First-principles data

crystal	symmetry	method	result
C13H8F2O	C2/c	r2SCAN with spin–orbit coupling	hole-band spin splitting 0.00 meV; VB spin-splitting coefficient α 0.00 eV Å; energy separation of the spin-split conduction bands 0.00 meV; k-linear conduction-band spin-splitting coefficient 0.00 eV Å
Np3CeTl3S8	R-3m	r2SCAN+rVV10	volume per atom 28.5 Å³/atom
NpInCaCl6	P-31c	r2SCAN+U	computed bandgap 2.87 eV
Y4NiAl	F-43m	r²SCAN	compression modulus 61 GPa
AlMnBaF7	C2/c	r2SCAN+U	Pugh's ratio B/G 2.47; P-wave velocity VP 5.03 km/s; vt 2.58 km/s; mean sound speed 2.89 km/s; Debye temperature 366 K; minimum lattice thermal conductivity κ_min 1.0 W/m-K
Pu3CaCs4O12	R-3	r2SCAN+U	heat of formation -2.56 eV per atom
Zn2Rh5Fe	I4/mmm	r²SCAN	dNN(Rh–Zn) 2.62 Å; dNN(Fe–Rh) 2.64 Å; NN Rh–Rh separation 2.64 Å
Al4AgBa3	Pmmn	r²SCAN	heat of formation -0.25 eV per atom
K3NaCe2S6	C2/m	r2SCAN+rVV10 shifted to the HSE06 gap	refractive index n (λ → ∞) 2.25; high-frequency dielectric constant 5.07; index of refraction n for 589 nm light 2.51; Δn (long-wavelength limit) 0.180; birefringence Δn at 589 nm 0.322; direct absorption edge (α = 1 μm⁻¹) 2.61 eV
CrPd14Cu	P4/mmm	r²SCAN	zz component of the Cr electric-field-gradient tensor in its principal axis system 1.06 ×10²¹ V/m²; asymmetry parameter of the electric field gradient at Cr 0.00; magnitude of e²qQ/h at the Cr site 3.84 MHz; highest zero-field quadrupole resonance frequency of the Cr nuclei 1.92 MHz; zz component of the Cu electric-field-gradient tensor in its principal axis system 0.84 ×10²¹ V/m²; asymmetry parameter of the electric field gradient at Cu 0.00
BaMg2(PO4)2	P-3	r2SCAN shifted to the HSE06 gap	refractive index n (λ → ∞) 1.54; high-frequency dielectric constant 2.36; index of refraction n for 589 nm light 1.55; Δn (long-wavelength limit) 0.006; birefringence Δn at 589 nm 0.006; Abbe number 75
TcK2BrCl5	I4mm	r2SCAN+rVV10	electron eff. mass (ab plane) 1.4 m_e